At the MACE-MPA-0 (machine-learned potential) level, Zn6ZrO8 (space group Fm-3m, No. 225) shows a shear modulus (Hill average) of 43.99 GPa, a Young's modulus (Hill average) of 119.1 GPa, an elastic constant C11 of 168.7 GPa, an elastic constant C12 of 118.6 GPa, an elastic constant C44 of 64.08 GPa and a Poisson's ratio (Hill average) of 0.353.
At the r2SCAN level, Ti5MoCo4 (space group P4/mmm, No. 123) (biaxially strained by -1.5% in the (110) plane) shows a density of states within about 0.2 eV of the Fermi level of 0.941 states/eV per atom, an energy relative to the unstrained cell of 5.167 meV/atom and a mean in-plane stress, positive in tension of -4.392 GPa.
According to AM05, Ti3Cu2Zn (space group P4/mmm) (on the lattice of Sc3Cu2Zn) has a computed band gap of 0.00 eV.
According to r2SCAN, PdCu4Sn (space group F-43m, No. 216) has a density of states within about 0.2 eV of the Fermi level of 0.474 states/eV per atom.